Calculated properties

- α-cristobalite SiO2(101) with 4.9 single silanols per nm², reaction Ge-O-H* + GaMe3 → Ge-O-GaMe2* + CH4 (next cycle's ligand exchange; following O-H* + GeCl4 → O-GeCl3* + HCl and then O-GeCl3* + H2O → O-GeCl2(OH)* + HCl and then O-GeCl2(OH)* + H2O → O-GeCl(OH)2* + HCl and then O-GeCl(OH)2* + H2O → O-Ge(OH)3* + HCl; the grafted Ge is bonded to one O of the surface), 1.63 nm² cell: transition-state theory on HSE06-D3(BJ)//r2SCAN+rVV10 with a ωB97M-V cluster correction (remark: r2SCAN+rVV10 missed its lab check on barriers) log10 of the rate of crossing the barrier in s⁻¹ (from the gas at 1 Torr, per free site, 100 °C) -0.4, log10 of the rate of crossing the barrier in s⁻¹ (from the gas at 1 Torr, per free site, 200 °C) -0.4, log10 of the rate of crossing the barrier in s⁻¹ (from the gas at 1 Torr, per free site, 300 °C) -0.3, log10 of the rate of crossing the barrier in s⁻¹ (from the gas at 1 Torr, per free site, 400 °C) -0.2, log10 of the rate constant of crossing the barrier in s⁻¹ (from the adsorbed state, 100 °C) 1.5, log10 of the rate constant of crossing the barrier in s⁻¹ (from the adsorbed state, 200 °C) 3.8
- Si(100)-2×1 slab with the dangling bond of every dimer atom saturated by one H, reaction Si-H* + SiH3(NSi2H6) → Si-NSi2H6* + SiH4 (ligand's swap with surface hydrogen), 1.18 nm² surface cell: transition-state theory on HSE06-D3(BJ)//r2SCAN+rVV10 with a CCSD(T) cluster correction (remark: not checked against measurements) log10 of the rate of crossing the barrier in s⁻¹ (from the gas at 1 Torr, per free site, 100 °C) -17.9, log10 of the rate of crossing the barrier in s⁻¹ (from the gas at 1 Torr, per free site, 200 °C) -14.3, log10 of the rate of crossing the barrier in s⁻¹ (from the gas at 1 Torr, per free site, 300 °C) -12.0, log10 of the rate of crossing the barrier in s⁻¹ (from the gas at 1 Torr, per free site, 400 °C) -10.3, log10 of the rate constant of crossing the barrier in s⁻¹ (from the adsorbed state, 100 °C) -13.0, log10 of the rate constant of crossing the barrier in s⁻¹ (from the adsorbed state, 200 °C) -7.9
- Ge(111) surface covered with adsorbed hydrogen, reaction SiCl2(g) + H* → SiHCl2* (insertion in a surface bond) at a surface Ge atom, surface cell area 1.25 nm²: transition-state theory on HSE06-D3(BJ)//r2SCAN+rVV10 (remark: not checked against measurements) log10 of the rate of crossing the barrier in s⁻¹ (from the gas at 1 Torr, per free site, 300 °C) 2.3, log10 of the rate of crossing the barrier in s⁻¹ (from the gas at 1 Torr, per free site, 400 °C) 2.2, log10 of the rate of crossing the barrier in s⁻¹ (from the gas at 1 Torr, per free site, 500 °C) 2.1, log10 of the rate constant of crossing the barrier in s⁻¹ (from the adsorbed state, 300 °C) 7.8, log10 of the rate constant of crossing the barrier in s⁻¹ (from the adsorbed state, 400 °C) 8.5, log10 of the rate constant of crossing the barrier in s⁻¹ (from the adsorbed state, 500 °C) 9.0